Crystal, Space group, Case, Method, Volume [Å³/atom]
Au4Sn3, #139, -, r2SCAN+SOC, 22
YVS4, #2, -, r2SCAN+D3(BJ), 24
CsLiZnTe2, #119, -, r2SCAN+D3(BJ), 31
CaPt2Zn3, #191, -, DFT-PBEsol, 17
ScPtAg, #107, -, SCAN, 17
Sr3Be3SbAs2H3, #146, -, DFT-PBEsol, 17
Ag3In2GaS6, #12, -, DFT (r2SCAN), 23
CdSnSSe, #166, -, DFT (r2SCAN), 24
La4SnP, #123, -, DFT-PBEsol, 31
GaAlN2, #160, pressure: 6 GPa, DFT-PBEsol, 11
B2Al2P3As, #156, -, DFT-PBEsol, 16
Ti4GaC2P, #187, -, r2SCAN+SOC, 13